First-principles data

ZnCoRhMn [F-43m, No. 216], Co_{Zn}^0, supercell of 32 atoms; r2SCAN; average DOS within approximately ±0.4 eV of the Fermi level: 0.879 states/eV per atom; spin polarization ratio near the Fermi energy: -30.23 %; M_tot per cell: 45.49 Bohr magnetons; highest spin moment of any atom: 3.742 Bohr magnetons
Sn3AlCu4La2 [C222, No. 21]; r2SCAN+SOC; average DOS within approximately ±0.4 eV of the Fermi level: 0.374 states/eV per atom
SrHf3N4 [P63/mmc]; MS0; average DOS within approximately ±0.4 eV of the Fermi level: 0.239 states/eV per atom
ZrTe [P-6m2], Se substituting for Te, 1 in 18; LDA; average DOS within approximately ±0.4 eV of the Fermi level: 0.307 states/eV per atom
ordered ScSe0.25S0.75 [P63/mmc, No. 194], V_{S}^0 (site 2 of 2), supercell of 48 atoms; r2SCAN-L; average DOS within approximately ±0.4 eV of the Fermi level: 0.520 states/eV per atom
FeCa6N5 [P63/mcm, No. 193], Fe_{Ca}^0, supercell of 24 atoms; r2SCAN (remark: doubtful: the cells may differ in a second way, such as a distortion that only some of them made, so their differences needn't come from the stated change); average DOS within approximately ±0.4 eV of the Fermi level: 0.152 states/eV per atom
Fe4TaHf [F-43m, No. 216], Nb_{Ta}, Nb doping level: 12.5%; r2SCAN; average DOS within approximately ±0.4 eV of the Fermi level: 0.708 states/eV per atom; spin polarization ratio near the Fermi energy: 2.74 %; M_tot per cell: 59.46 Bohr magnetons; highest spin moment of any atom: 2.407 Bohr magnetons
PtCoFe2B2 [Fmm2, No. 42]; HSE06; average DOS within approximately ±0.4 eV of the Fermi level: 0.294 states/eV per atom; spin polarization ratio near the Fermi energy: -38.70 %; highest spin moment of any atom: 2.849 Bohr magnetons